Calculated properties

Calculations on a rearranged fluorinated (-111)-oriented monoclinic ZrO2 surface with F, after adsorption of 4.5 × 10¹⁴ HF molecules/cm² (surface area of 1.33 nm² per cell) with HSE06//r2SCAN+rVV10 (remark: a rebuilt layer, which a real surface needn't reach) yield a vacuum-level shift ΔE_vac from the unmodified surface, with the slab-interior potential as reference of -0.30 eV.
With RPBE//r2SCAN+rVV10, we obtain for Si(111), H-capped at every top Si atom, with F in place of 2.6 H per nm² (surface area of 1.15 nm² per cell) (remark: r2SCAN+rVV10 missed its lab check on level shifts) a vacuum-level shift ΔE_vac from the unmodified surface, with the slab-interior potential as reference of 0.58 eV.
With rev-vdW-DF2//r2SCAN+rVV10, we obtain for amorphous HfO2 with 6.7 OH per nm², after replacing 0.8 OH per nm² by Br (1.20 nm² cell) (remark: one patch of a glass that a learned potential made) a vacuum-level shift ΔE_vac from the unmodified surface, with the slab-interior potential as reference of 0.71 eV.
With r2SCAN+rVV10, we obtain for HF/InP(110) (4.1 molecules nm⁻² adsorbed on the clean surface) (surface area of 1.47 nm² per cell) (remark: a rebuilt layer, which a real surface needn't reach; this method missed its lab check on level shifts) a vacuum-level shift ΔE_vac from the unmodified surface, with the slab-interior potential as reference of 0.14 eV.
Calculations on initially bare anatase TiO2(101), after adsorbing 5.2 HF per nm² (1.16 nm² cell) with r2SCAN+rVV10 yield a vacuum-level shift ΔE_vac from the unmodified surface, with the slab-interior potential as reference of 0.20 eV.
With rev-vdW-DF2//r2SCAN+rVV10, we obtain for rearranged NH2/NH-terminated amorphous Si3N4 after adsorption of 5.2 HCl/nm² (surface area of 1.16 nm² per cell) (remark: a rebuilt layer, which a real surface needn't reach; one patch of a glass that a learned potential made) a vacuum-level shift ΔE_vac from the unmodified surface, with the slab-interior potential as reference of 0.63 eV.
With rev-vdW-DF2//r2SCAN+rVV10, we obtain for Si0.5Ge0.5(100)-(2×1), with one H on each dimer atom, after replacing 0.8 H per nm² by F (surface area of 1.23 nm² per cell) (remark: one random arrangement of the alloy; r2SCAN+rVV10 missed its lab check on level shifts) a vacuum-level shift ΔE_vac from the unmodified surface, with the slab-interior potential as reference of 0.17 eV.
With RPBE//r2SCAN+rVV10, we obtain for a structurally rearranged OH-functionalized amorphous Al2O3 surface following OH-to-F ligand exchange at 1.8 nm⁻² (surface area of 1.11 nm² per cell) (remark: one patch of a glass that a learned potential made) a vacuum-level shift ΔE_vac from the unmodified surface, with the slab-interior potential as reference of 0.50 eV.
With HSE06//r2SCAN+rVV10, we obtain for monolayer MoS2 with 2.9 H per nm² adsorbed (surface area of 1.40 nm² per cell) a vacuum-level shift ΔE_vac from the unmodified surface, with the slab-interior potential as reference of -0.13 eV.
Calculations on AlN(10-10), with one OH on each top Al and one H on each top N, after adsorbing 1.1 HF per nm² (surface area of 0.93 nm² per cell) with rev-vdW-DF2//r2SCAN+rVV10 (remark: a rebuilt layer, which a real surface needn't reach; the starting surface has a lower form) yield a vacuum-level shift ΔE_vac from the unmodified surface, with the slab-interior potential as reference of -0.84 eV.
Calculations on initially bare bixbyite In2O3(111), after adsorbing 20.3 H per nm² (1.78 nm² cell) with rev-vdW-DF2//r2SCAN+rVV10 (remark: a rebuilt layer, which a real surface needn't reach; electrons probably enter the slab's conduction band, so it's sensitive to the cell and method) yield a vacuum-level shift ΔE_vac from the unmodified surface, with the slab-interior potential as reference of -1.05 eV.
With HSE06//r2SCAN+rVV10, we obtain for HF/GaN(10-10) (9.1 molecules nm⁻² adsorbed on the clean surface) (surface area of 0.99 nm² per cell) (remark: a rebuilt layer, which a real surface needn't reach) a vacuum-level shift ΔE_vac from the unmodified surface, with the slab-interior potential as reference of 0.61 eV.
With RPBE//r2SCAN+rVV10, we obtain for a structurally rearranged OH-functionalized amorphous SiO2 surface following OH-to-F ligand exchange at 0.7 nm⁻² (surface area of 1.45 nm² per cell) (remark: one patch of a glass that a learned potential made) a vacuum-level shift ΔE_vac from the unmodified surface, with the slab-interior potential as reference of 0.16 eV.
Calculations on a rearranged form of hydroxylated hexagonal La2O3(0001), with OH, after adsorbing 0.8 HCl per nm² (1.20 nm² cell) with r2SCAN+rVV10 yield a vacuum-level shift ΔE_vac from the unmodified surface, with the slab-interior potential as reference of 0.98 eV.
With r2SCAN+rVV10, we obtain for hydroxylated wurtzite ZnO(0001) (5.6 bridging OH/nm²) with 0.9 OH/nm² exchanged for Br (surface area of 1.08 nm² per cell) (remark: a rebuilt layer, which a real surface needn't reach; the polar slab has an unscreened field) a vacuum-level shift ΔE_vac from the unmodified surface, with the slab-interior potential as reference of 0.81 eV.
With rev-vdW-DF2//r2SCAN+rVV10, we obtain for the initially bare bixbyite Y2O3(111) surface at an adsorbed HF coverage of 4.6 nm⁻² (surface area of 1.94 nm² per cell) (remark: a rebuilt layer, which a real surface needn't reach) a vacuum-level shift ΔE_vac from the unmodified surface, with the slab-interior potential as reference of -1.35 eV.